DFT results

Mn<sub>2</sub>FeCoNi<sub>12</sub> in I4/mmm, No. 139 by PBE+rVV10L (remark: doubtful: it includes the strain energy of another functional's geometry) → ΔE<sub>mix</sub> vs. P4/mmm MnCoNi<sub>6</sub> and P4/mmm MnFeNi<sub>6</sub> 1.523 meV atom⁻¹